Within DFT-PBEsol, monoclinic (P21/c) ZrO2 with Y on 12.5% and Ce on 6.25% of cation sites and compensating vacancies on 3.12% of O sites (stress-free, one quasi-random Zr26Y4Ce2O62 cell) is found to have a smallest pseudocubic lattice constant of 5.212 Å, a second-longest pseudocubic lattice parameter of 5.224 Å and a largest pseudocubic lattice parameter of 5.365 Å.
antipolar orthorhombic (Pbca) ZrO2 with Sr on 3.12% of the cation sites and compensating vacancies on 1.56% of the O sites (clamped to the polar phase's (001) plane at +2% biaxial strain, in its own lowest orientation, one quasi-random Zr31SrO63 cell) was studied in DFT-r2SCAN (remark: not checked against measurements), where its smallest pseudocubic lattice constant equals 4.982 Å, its second-longest pseudocubic lattice parameter equals 5.179 Å and its largest pseudocubic lattice parameter equals 5.403 Å.
tetragonal (P42/nmc) HfO2:In with In at a cation-site fraction of 6.25% and compensating V_O at an O-site fraction of 1.56% (stress-free, one quasi-random Hf30In2O63 cell) was studied in DFT (LDA) (remark: not checked against measurements; the tetragonal cell is distorted, and is tetragonal only on average), where its smallest pseudocubic lattice constant equals 5.014 Å, its second-longest pseudocubic lattice parameter equals 5.036 Å and its largest pseudocubic lattice parameter equals 5.115 Å.
Within DFT (LDA), tetragonal (P42/nmc) Hf0.5Zr0.5O2 with B on 12.5% of the cation sites and compensating vacancies on 3.12% of the O sites (stress-free, one quasi-random Hf14Zr14B4O62 cell) (remark: not checked against measurements; the tetragonal cell is distorted, and is tetragonal only on average) is found to have a smallest pseudocubic lattice constant of 4.915 Å, a second-longest pseudocubic lattice parameter of 4.958 Å and a largest pseudocubic lattice parameter of 5.175 Å.
Within DFT-r2SCAN, tetragonal (P42/nmc) HfO2:Sr with Sr at a cation-site fraction of 9.38% and compensating V_O at an O-site fraction of 4.69% (stress-free, one quasi-random Hf29Sr3O61 cell) (remark: not checked against measurements; the tetragonal cell is distorted, and is tetragonal only on average) is found to have a smallest pseudocubic lattice constant of 5.120 Å, a second-longest pseudocubic lattice parameter of 5.132 Å and a largest pseudocubic lattice parameter of 5.173 Å.
monoclinic (P21/c) Hf0.5Zr0.5O2 with Dy on 6.25% of the cation sites and compensating vacancies on 1.56% of the O sites (stress-free, one quasi-random Hf15Zr15Dy2O63 cell) was studied in DFT-PBEsol (remark: not checked against measurements), where its smallest pseudocubic lattice constant equals 5.148 Å, its second-longest pseudocubic lattice parameter equals 5.200 Å and its largest pseudocubic lattice parameter equals 5.310 Å.
orthorhombic antipolar HfO2 (space group No. 61, Pbca) containing lanthanum on 3.12% and tantalum on 3.12% of its cation sites (stress-free, one quasi-random Hf30LaTaO64 cell) was studied in DFT-r2SCAN (remark: not checked against measurements), where its smallest pseudocubic lattice constant equals 5.025 Å, its second-longest pseudocubic lattice parameter equals 5.079 Å and its largest pseudocubic lattice parameter equals 5.240 Å.
antipolar o-HfO2 (Pbca) (clamped to the polar phase's (001) plane at +1% biaxial strain, in its own lowest orientation) was studied in DFT-PBEsol (remark: not checked against measurements), where its smallest pseudocubic lattice constant equals 4.955 Å, its second-longest pseudocubic lattice parameter equals 5.068 Å and its largest pseudocubic lattice parameter equals 5.281 Å.
monoclinic (P21/c) HfO2 where Gd occupies 6.25% of the cation sites and F occupies 3.12% of the anion sites (stress-free, one quasi-random Hf30Gd2O62F2 cell) was studied in DFT-HSE06 (remark: not checked against measurements), where its smallest pseudocubic lattice constant equals 5.164 Å, its second-longest pseudocubic lattice parameter equals 5.193 Å and its largest pseudocubic lattice parameter equals 5.330 Å.
tetragonal (P42/nmc) Hf0.5Zr0.5O2:Ba with Ba at a cation-site fraction of 3.12% and compensating V_O at an O-site fraction of 1.56% (clamped to the polar phase's (111) plane at -1% biaxial strain, in its own lowest orientation, one quasi-random Zr16Hf15BaO63 cell) was studied in DFT-r2SCAN (remark: not checked against measurements; the tetragonal cell is distorted, and is tetragonal only on average), where its smallest pseudocubic lattice constant equals 5.115 Å, its second-longest pseudocubic lattice parameter equals 5.138 Å and its largest pseudocubic lattice parameter equals 5.168 Å.
m-ZrO2 (P21/c) with Ce on 6.25% of cation sites, layered dopant ordering in contiguous cation planes normal to the polar-phase c axis (stress-free, Zr30Ce2O64 cell) was studied in DFT (LDA), where its smallest pseudocubic lattice constant equals 5.112 Å, its second-longest pseudocubic lattice parameter equals 5.203 Å and its largest pseudocubic lattice parameter equals 5.263 Å.
HfO2 with the monoclinic P21/c structure, Co acceptors on 3.12% of the cation sublattice, O-site vacancies (1.56%) providing charge compensation (stress-free, one quasi-random Hf31CoO63 cell) was studied in DFT (LDA) (remark: not checked against measurements), where its smallest pseudocubic lattice constant equals 5.053 Å, its second-longest pseudocubic lattice parameter equals 5.129 Å and its largest pseudocubic lattice parameter equals 5.219 Å.